Computed values

| Formula | Space group | Case | Theory | Remark | Result |
|---|---|---|---|---|---|
| amorphous indium gallium zinc oxide with an atomic ratio of In:Ga:Zn = 1:3:2 | - | O atom (bonded to 1 In and 2 Ga; 3.94 Å from the defect) at an O vacancy (charge 0; the missing O was bonded to 1 Ga and 3 Zn; nearest metals Zn at 1.4 Å, Ga at 1.6 Å, Zn at 2.0 Å, Zn at 2.0 Å and Ga at 3.1 Å) | r2SCAN | such values missed their lab check; a learned potential made the glass | electric quadrupole coupling constant C_Q of the O-17 nucleus 5.55 MHz; asymmetry parameter η of the electric field gradient tensor 0.46 |
| gaseous n-C3F7 | - | name: heptafluoropropyl radical | r2SCAN-D4//ωB97X-D3(BJ) | - | adiabatic ionization energy 9.19 eV |
| amorphous indium gallium zinc oxide with an atomic ratio of In:Ga:Zn = 1:2:1 | - | O atom (bonded to 2 In, 1 Ga and 1 Zn; 2.77 Å from the defect) at an O vacancy holding one H (charge +1; as H on metal; the missing O was bonded to 2 In and 1 Ga; nearest metals In at 2.0 Å, In at 2.1 Å, Ga at 3.0 Å, In at 3.3 Å and Zn at 3.3 Å) | r2SCAN | such values missed their lab check; a learned potential made the glass | electric quadrupole coupling constant C_Q of the O-17 nucleus -2.39 MHz; asymmetry parameter η of the electric field gradient tensor 0.50 |
| LuB4 | P4/mbm | r2SCAN structure | r2SCAN | - | ballistic conductance per unit area across the (001) plane 0.358 ×10¹⁵ S/m²; ballistic conductance per unit area across the (100) plane 0.215 ×10¹⁵ S/m²; ballistic conductance per unit area across the (110) plane 0.209 ×10¹⁵ S/m²; ballistic conductance per unit area across the (101) plane 0.323 ×10¹⁵ S/m²; ballistic conductance per unit area across the (111) plane 0.300 ×10¹⁵ S/m² |
| alpha-phase Al2O3 with a clean exposed (0001) plane | - | ordered monolayer of the amine C6H7N (R-NH2 → RNH2*, R = phenyl), 5.11 × 10¹⁴ molecules/cm², 2 per cell | rev-vdW-DF2 | this kind of calculation missed its lab check; such changes were mostly too negative | surface-dipole contribution to the work function change on coating (vacuum-level step, no band bending) -3.18 eV |
| the gas-phase reaction In(OEt)3 → In(OH)(OEt)2 + C2H4 | - | - | transition-state theory on PBE0-D3(BJ) | not checked against measurements | common logarithm of the unimolecular rate coefficient in the high-pressure limit (s⁻¹), 200 °C -12.9; common logarithm of the unimolecular rate coefficient in the high-pressure limit (s⁻¹), 300 °C -8.2; common logarithm of the unimolecular rate coefficient in the high-pressure limit (s⁻¹), 400 °C -4.9 |
| hexagonal Al3Ni2Y | P6/mmm | r2SCAN-optimized geometry | PBEsol | - | a-axis ρ₀λ figure of merit in the constant-mean-free-path approximation 19.4 ×10⁻¹⁶ Ω m²; (ρ₀λ)_c, constant mean free path 14.1 ×10⁻¹⁶ Ω m²; ρλ (constant λ, from direction-averaged σ) 17.2 ×10⁻¹⁶ Ω m² |
| SnS-type monolayer SnS | - | biaxial strain: +4%, starting geometry for relaxation: polar | r2SCAN | not checked against measurements | unit-cell length along the armchair direction 4.664 angstrom; a_zigzag 4.104 angstrom; thickness between the outermost atomic planes 2.86 angstrom; off-centre shift of the cations in the armchair direction 0.642 angstrom; in-plane 2D electric polarization 395 pC/m; effective charge per metal atom averaged over the polar displacement 3.7 e |
| cubic Ag | Fm-3m | Mo solute–vacancy exchange jump into a neighboring Ag site, migration path of 2.9 Å, initial-to-final site vector (0, 0.5, 0.5) in crystal coordinates | RPBE | not checked against measurements; sensitive to the k-points; not relaxed in its magnetic state | activation barrier for the jump 0.72 eV |
| bare platinum(111) | - | reaction Mo(CO)6 → Mo(CO)5* + CO*, in-plane cell area 1.07 nm², pressure of the gas 10 Pa | transition-state theory on rev-vdW-DF2//r2SCAN+rVV10 | this method missed its lab check on sticking probabilities; a lower, reacted state exists; its electronic state is in doubt | log10 of the net rate per site in s⁻¹ at 150 °C, ignoring competing reactions 4.2; log10 of the net rate per site in s⁻¹ at 250 °C, ignoring competing reactions 4.2; log10 of the net rate per site in s⁻¹ at 350 °C, ignoring competing reactions 4.1; log10 of the net rate per site in s⁻¹ at 450 °C, ignoring competing reactions 4.1 |
| Al(N(CH3)2)Cl* on Al-terminated Al3Ta(110) | - | - | r2SCAN+rVV10//rev-vdW-DF2 | the same calculation in rev-vdW-DF2 missed its lab check | energy of formation from Al(s), CH4(g), NH3(g), HCl(g) and H2(g) -1.05 eV |
| sulfur incorporated at one Si lattice site 4.6 Å beneath the NiSi2(111) surface (Si-terminated) | - | - | BEEF-vdW on rescaled rev-vdW-DF2 geometries | the same calculation in rev-vdW-DF2 missed its lab check on pure metals | substitution energy ΔE_sub (S reservoir: H2S gas minus H2, Si reservoir: solid Si) 1.31 eV |
| Al(CH3)Cl2* dissociation to Al(CH3)Cl* + Cl* at the (321) surface of molybdenum | - | - | harmonic transition-state theory on r2SCAN+rVV10//rev-vdW-DF2 | the same calculation in rev-vdW-DF2 missed its lab check on barriers; the saddle is mainly another motion than the bond's breaking; further bonds break past the saddle | log10 k_fwd (s⁻¹) at 200 °C 12.4; log10 k_fwd (s⁻¹) at 300 °C 12.5; log10 k_fwd (s⁻¹) at 400 °C 12.5; log10 kb (s⁻¹ per site, unit coverages) at 300 °C 6.4; log₁₀ of the surface reaction probability per collision from the gas phase at 300 °C 0.0 |
| amorphous In-Ga-Zn oxide (In:Ga:Zn = 4:2:3) | - | In atom (neighbours O at 2.06, 2.09, 2.25 and 2.49 Å; H at 1.82 Å; nearest metal Zn at 3.28 Å; 1.82 Å from the defect) at interstitial H (charge -1; as H on metal; nearest metals In at 1.8 Å, In at 2.0 Å, Ga at 2.8 Å, Zn at 3.3 Å and Zn at 3.4 Å) | r2SCAN | not checked against measurements; a learned potential made the glass; usually not the lowest form at this charge; includes a lasting rearrangement of the glass; without the cell's charged background, about 0.2 eV higher per unit of positive charge; with the core hole its sign may differ | In 1s XPS binding energy shift (initial-state approximation) referenced to the mean of all In sites in the defect-free film 0.42 eV; initial-state chemical shift of the In 1s XPS binding energy from the same atom's defect-free value 0.29 eV |
| 4H-SiC | - | Ru interstitial defect, 4H polytype, charge -2, atom: Si with 4 C at 1.87 to 2.00 Å and 1 Ru at 2.28 Å, 2.3 Å from the defect | r2SCAN | - | ground-state Bader charge of Si 2.63 e; Δq_Bader(Si) relative to the pristine bulk -0.10 e |
| borophosphosilicate glass with three B and two P to 14 Si (modelled as Si28B6P4O75) | - | reaction P=O + H2O → P(OH)-OH of one molecule with one P=O bond, at one 1.45 Å bond picked as typical, with the attacked P bonded to O at 1.45, O at 1.57, O at 1.57 and O at 1.58 Å, and the double bond's O to P at 1.45 Å, the 1st of 2 such | rev-vdW-DF2 on r2SCAN+rVV10 geometries | not checked against measurements; the glass is a bond-switching model; other bonds change too | relative energy ΔE of the reactant complex (free gas + empty glass = 0) -0.49 eV |
| amorphous InGaZnO4 quenched at 270 K/ps | - | O atom (neighbours Zn at 1.96 Å (which has 4 O), Zn at 1.98 Å (4 O), In at 2.05 Å (4 O); 2.93 Å from the defect) at an O vacancy (charge +2; the missing O was bonded to 1 In and 2 Zn; nearest metals Zn at 1.9 Å, Zn at 2.3 Å, In at 2.4 Å, Zn at 3.3 Å and In at 3.3 Å) | r2SCAN with half a core hole | such values missed their lab check; a learned potential made the glass | defect-induced shift of the same atom's O K-edge onset -0.98 eV; O K-edge XAS centroid shift vs. the same atom in the defect-free structure 0.00 eV |
| Co(CH3CH(CH3)NC(CH2)NCH(CH3)CH3)(iPr-amd) adsorbed on Si-terminated CoSi2(111) | - | iPr-amd: N,N'-diisopropylacetamidinate | rev-vdW-DF2 | - | longest C–N bond in the adsorbed species 1.52 angstrom; longest Co–N bond in the adsorbed species 2.13 angstrom |
| amorphous In-Ga-O with In:Ga = 1:2 | - | O atom (bonded to 1 In and 2 Ga; to 2 Ga without the defect; 2.44 Å from the defect) at interstitial H (charge -1; as H on metal; nearest metals Ga at 1.8 Å, In at 1.9 Å, In at 2.7 Å, Ga at 2.9 Å and Ga at 3.4 Å) | r2SCAN | such values missed their lab check; a learned potential made the glass; usually not the lowest form at this charge; the sign means little, as η is near 1 | electric quadrupole coupling constant C_Q of the O-17 nucleus 4.69 MHz; asymmetry parameter η of the electric field gradient tensor 0.98 |
| zinc-blende GaAs | - | Ga-on-As antisite defect, charge -2, atom: Ga with 4 Ga at 2.36 Å, part of the defect | HSE06 ΔSCF on r2SCAN geometries | such values missed their lab check, which had only other elements; one k-point can split like atoms by about 0.3 eV | Ga 2p core-level binding energy shift from the defect-free crystal -2.34 eV |
| O2 on Al/Sc-terminated Al3Sc(111) | - | - | rev-vdW-DF2 | this method missed its lab check on binding energies; some starts fell apart, so it may be short-lived | harmonic-oscillator adsorption free energy at 10 Pa, 200 °C -2.51 eV; harmonic-oscillator adsorption free energy at 10 Pa, 300 °C -2.27 eV; harmonic-oscillator adsorption free energy at 10 Pa, 400 °C -2.03 eV |
| rutile TiO2 | - | (101) film at -1% biaxial strain, space group P21/c, the ideal rutile cell's axes | PBEsol | the same calculation in r2SCAN+rVV10 missed its lab check; r2SCAN+rVV10 missed a lab check of how strain shifts anatase's soft mode; undoped rutile TiO2 comes out much too soft | soft-mode wavenumber along a 79 cm⁻¹; frequency of the b-polarised soft phonon 76 cm⁻¹; soft-mode frequency (E ∥ c) 79 cm⁻¹; relative contribution of the soft mode to the lattice dielectric constant along a 0.47; proportion of the ionic dielectric response along b arising from the soft phonon 0.12; fraction of the c-axis ionic permittivity due to the soft mode 0.84 |
| H elimination from cyclo[CH2CH2CHCHCH]* on Ir(211) to give CpH* + H* | - | - | RPBE//rev-vdW-DF2 | - | transition-state energy relative to the adsorbed reactant 0.26 eV |
| monoclinic HfO2 | - | O-site F, charge 0, spin 1/2, on the O site with 3 Hf at a mean 2.08 Å, about C1 symmetry, nucleus: Hf with 7 O at 2.06 to 2.28 Å, 3.27 Å from the atom with the most spin | HSE06 | hardly checked against measurements for such a metal; the orbital term is left out, and may be large; the isotropic part lacks core polarization | A_iso(¹⁷⁷Hf) -6.55 MHz; ¹⁷⁷Hf dipolar HFC A_dip (A∥ = A_iso + 2A_dip) 2.33 MHz |